Computed values

An O atom (bonded to 3 In; 3.69 Å from the defect) at an O vacancy holding one H (charge +1; as H on metal; the missing O was bonded to 3 In and 1 Zn; nearest metals In at 2.1 Å, In at 2.2 Å, Zn at 2.2 Å, In at 2.4 Å and Ga at 2.9 Å) in In-Ga-Zn oxide (amorphous, 3:1:1 metal atomic ratio) was studied in DFT (r2SCAN) (remark: such values missed their lab check; a learned potential made the glass), where its quadrupole coupling C_Q of ¹⁷O equals 2.81 MHz and its field-gradient asymmetry η equals 0.40.
Within LAK on r2SCAN geometries, an O atom (bonded to 2 In and 2 Zn; 3.29 Å from the defect) at interstitial H (charge +1; as a hydroxyl; nearest metals Zn at 2.3 Å, Zn at 2.5 Å, Zn at 2.5 Å, Zn at 2.6 Å and Ga at 2.8 Å) in In-Ga-Zn oxide (amorphous, 2:1:3 metal atomic ratio) (remark: such values missed their lab check; a learned potential made the glass) is found to have a quadrupole coupling C_Q of ¹⁷O of -2.48 MHz.
An O atom (bonded to 4 Zn; 2.82 Å from the defect) at interstitial H (charge -1; as H on metal; nearest metals Zn at 1.7 Å, Zn at 1.7 Å, Zn at 2.6 Å, In at 2.6 Å and In at 3.3 Å) in amorphous InZnO_x (In/Zn = 1/5) was studied in HSE06 on r2SCAN geometries (remark: such values missed their lab check; a learned potential made the glass; usually not the lowest form at this charge), where its quadrupole coupling C_Q of ¹⁷O equals -1.71 MHz.
An O atom (bonded to 2 Ga and 2 Zn; 3.05 Å from the defect) at an O vacancy (charge 0; the missing O was bonded to 1 Ga and 2 Zn; nearest metals Ga at 1.5 Å, Zn at 1.5 Å, Zn at 2.1 Å, Ga at 3.2 Å and Zn at 3.4 Å) in amorphous Ga-Zn oxide (Ga:Zn = 1:2) was studied in DFT (r2SCAN) (remark: such values missed their lab check; a learned potential made the glass; the sign means little, as η is near 1), where its quadrupole coupling C_Q of ¹⁷O equals 4.47 MHz and its field-gradient asymmetry η equals 0.97.
An O atom (bonded to 3 Ga; 3.93 Å from the defect) at an O vacancy (charge 0; the missing O was bonded to 2 Ga and 1 Zn; nearest metals Ga at 1.4 Å, Ga at 1.7 Å, Zn at 2.1 Å, Ga at 3.5 Å and Ga at 3.8 Å) in amorphous Ga-Zn oxide (Ga:Zn = 2:1) was studied in HSE06 on r2SCAN geometries (remark: such values missed their lab check; a learned potential made the glass), where its quadrupole coupling C_Q of ¹⁷O equals 5.75 MHz.
An O atom (bonded to 4 Zn; 3.84 Å from the defect) at an O vacancy with one H 2.4 Å away (charge -1; as H on metal; the missing O was bonded to 1 In and 3 Zn; the metals nearest to the vacant site are In at 1.7 Å, Zn at 1.8 Å, Zn at 2.0 Å, Zn at 2.3 Å and In at 3.3 Å) in amorphous InZnO_x (In/Zn = 1/3) was studied in HSE06 on r2SCAN geometries (remark: such values missed their lab check; a learned potential made the glass; it may ionize in a larger cell; metals trap two of the electrons, and in HSE06 such forms are almost never as stable as charge +1), where its quadrupole coupling C_Q of ¹⁷O equals 3.85 MHz.
Within LAK on r2SCAN geometries, an O atom (bonded to 1 In, 1 Ga and 1 Zn at 1.82 to 2.10 Å) in amorphous In-Ga-Zn oxide (In:Ga:Zn = 2:3:1) (defect-free, quenched sample 5) (remark: such values missed their lab check; a learned potential made the glass) is found to have a quadrupole coupling C_Q of ¹⁷O of 3.93 MHz.
An O atom (bonded to 4 Zn; 2.90 Å from the defect) at an O vacancy holding one H (charge +1; as H on metal; the missing O was bonded to 2 Ga and 1 Zn; nearest metals Ga at 1.7 Å, Zn at 2.0 Å, Ga at 2.9 Å, Zn at 3.1 Å and Ga at 3.4 Å) in amorphous GaZnO_x (Ga/Zn = 1/5) was studied in HSE06 on r2SCAN geometries (remark: such values missed their lab check; a learned potential made the glass), where its quadrupole coupling C_Q of ¹⁷O equals 2.57 MHz.
Within DFT (r2SCAN), an O atom (bonded to 3 Ga; 3.65 Å from the defect) at interstitial H (charge -1; as a hydroxyl; nearest metals Ga at 2.5 Å, Ga at 2.5 Å, Ga at 2.7 Å, Ga at 3.2 Å and Ga at 3.2 Å) in Ga2O3 (amorphous) (remark: such values missed their lab check; a learned potential made the glass; metals trap two of the electrons) is found to have a quadrupole coupling C_Q of ¹⁷O of 5.23 MHz and a field-gradient asymmetry η of 0.09.
An O atom (bonded to 2 In and 1 Ga; 3.11 Å from the defect) at an O vacancy (charge 0; the missing O was bonded to 1 In, 1 Ga and 1 Zn; nearest metals Zn at 1.6 Å, Ga at 1.6 Å, In at 2.2 Å, Ga at 3.2 Å and Ga at 3.7 Å) in In-Ga-Zn oxide (amorphous, 3:2:1 metal atomic ratio) was studied in HSE06 on r2SCAN geometries (remark: such values missed their lab check; a learned potential made the glass), where its quadrupole coupling C_Q of ¹⁷O equals 4.62 MHz.
Within LAK on r2SCAN geometries, an O atom (bonded to 1 In and 3 Zn; 2.50 Å from the defect) at an O vacancy holding one H (charge -1; as H on metal; the missing O was bonded to 3 In; nearest metals In at 1.7 Å, In at 1.7 Å, In at 2.2 Å, Zn at 3.1 Å and Zn at 3.3 Å) in amorphous InGaZnO4 of low density (4.75 g/cm³) (remark: such values missed their lab check; a learned potential made the glass; it may ionize in a larger cell; metals trap two of the electrons, and in HSE06 such forms are almost never as stable as charge +1) is found to have a quadrupole coupling C_Q of ¹⁷O of 2.41 MHz.
An O atom (neighbours In at 2.07 Å (which has 5 O), In at 2.10 Å (5 O), In at 2.13 Å (5 O); 2.63 Å from the defect) at an O vacancy (charge 0; the missing O was bonded to 3 In and 1 Zn; nearest metals In at 1.6 Å, In at 2.1 Å, In at 2.4 Å, Zn at 2.7 Å and In at 3.7 Å) in amorphous InZnO_x (In/Zn = 2/1) was studied in HSE06 on r2SCAN geometries (remark: such values missed their lab check; a learned potential made the glass; it may ionize in a larger cell), where its quadrupole coupling C_Q of ¹⁷O equals 4.76 MHz and its field-gradient asymmetry η equals 0.44.
An O atom (bonded to 4 In; 3.08 Å from the defect) at an O vacancy holding two H (charge +2; as one H on metal and a hydroxyl; the missing O was bonded to 2 In and 1 Zn; nearest metals Zn at 1.9 Å, In at 2.3 Å, In at 2.5 Å, Zn at 2.7 Å and In at 3.4 Å) in amorphous In-Zn oxide (In:Zn = 5:1) was studied in HSE06 on r2SCAN geometries (remark: such values missed their lab check; a learned potential made the glass), where its quadrupole coupling C_Q of ¹⁷O equals 2.54 MHz.
An O atom (bonded to 2 In, 1 Ga and 1 Zn; 3.71 Å from the defect) at an O vacancy holding one H (charge -1; as H on metal; the missing O was bonded to 1 In, 1 Ga and 1 Zn; nearest metals Zn at 1.7 Å, Ga at 1.9 Å, In at 2.6 Å, Ga at 3.0 Å and Ga at 3.4 Å) in In-Ga-Zn oxide (amorphous, 1:2:1 metal atomic ratio) was studied in LAK on r2SCAN geometries (remark: such values missed their lab check; a learned potential made the glass; it may ionize in a larger cell; metals trap two of the electrons, and in HSE06 such forms are almost never as stable as charge +1), where its quadrupole coupling C_Q of ¹⁷O equals 3.63 MHz.
An O atom (bonded to 3 In; 3.28 Å from the defect) at an O vacancy holding one H (charge +1; as H on metal; the missing O was bonded to 4 In; nearest metals In at 2.0 Å, In at 2.5 Å, In at 2.6 Å, In at 3.4 Å and In at 4.2 Å) in In-Ga-Zn oxide (amorphous, 10:1:1 metal atomic ratio) was studied in HSE06 on r2SCAN geometries (remark: such values missed their lab check; a learned potential made the glass), where its quadrupole coupling C_Q of ¹⁷O equals 4.58 MHz.
An O atom (bonded to 3 In and 1 Zn; 2.50 Å from the defect) at an O vacancy with one H 2.0 Å away (charge -1; as H on metal; the missing O was bonded to 1 In, 1 Ga and 1 Zn; the metals nearest to the vacant site are Zn at 1.6 Å, Ga at 1.7 Å, In at 2.3 Å, Zn at 3.4 Å and In at 3.4 Å) in In-Ga-Zn oxide (amorphous, 5:1:6 metal atomic ratio) was studied in DFT (r2SCAN) (remark: such values missed their lab check; a learned potential made the glass; it may ionize in a larger cell; metals trap two of the electrons, and in HSE06 such forms are almost never as stable as charge +1), where its quadrupole coupling C_Q of ¹⁷O equals -1.49 MHz and its field-gradient asymmetry η equals 0.39.